Computed values

Calculations on RuPdP in F-43m with DFT (PBEsol) yield a formation energy of -0.5 eV per atom.
Calculations on HfTi2ZrO in P4/mmm with r2SCAN meta-GGA yield a density of 7.787 g/cm³, a mean distance to the nearest neighbour of 2.333 Å, a mean distance from Hf to its 2 nearest neighbours of 2.223 Å and a mean distance from Ti to its 2 nearest neighbours of 2.139 Å.
With DFT (PBEsol), we obtain for V_As[0] in La2AsSe in P4/mmm (supercell size: 32 atoms, reference: pure elements) a formation energy of 3.7 eV.
Calculations on As substituting for Se (site 1 of 2) in SrCa5Se6 in C2/m (1 in 18) with DFT (PBEsol) (remark: doubtful: the moment doesn't fit the electron count, so bands are partly filled on this k-mesh) yield a net spin moment of the cell of 0.667 μB and a largest spin moment on one atom of 0.293 μB.
With HSE06+SOC, we obtain for a nanosheet of WMoSSe3 (remark: doubtful) an electron affinity of 3.9 eV.
With DFT (PBEsol), we obtain for W_Cu in stannite-type Cu2HgSnTe4 (1 out of 8) (remark: doubtful) a substitution energy of 3.2 eV.
With N12, we obtain for Mn_Sn in NaCl-type tin selenide (1 out of 16) (remark: doubtful) a substitution energy of 1.0 eV.
Calculations on Sb_Ge (6-fold site) in Al6Ge5 in R-3c (1 out of 30) with HSE06 hybrid DFT (remark: doubtful: the cell isn't fully relaxed) yield a substitution energy of 0.7 eV.
Calculations on cobalt monosilicide in C2/m with r2SCAN meta-GGA yield a formation energy of -0.4 eV per atom. Experimentally, CoSi (P213) has a formation enthalpy of -100 kJ/mol (298 K).
With DFT (PBEsol), we obtain for H_i[0] in CdZn2O3 in Cc (supercell size: 36 atoms, reference: pure elements) a formation energy of 0.1 eV.
With vdW-DF3-opt2, we obtain for Sc4InSnC2 in P-6m2 (remark: doubtful: it includes the strain energy of another functional's geometry) a formation energy of -0.7 eV per atom.
With optB86b-vdW, we obtain for TaCo5Al4 in P4/mmm a density of states within about 0.2 eV of the Fermi level of 0.396 states/eV per atom.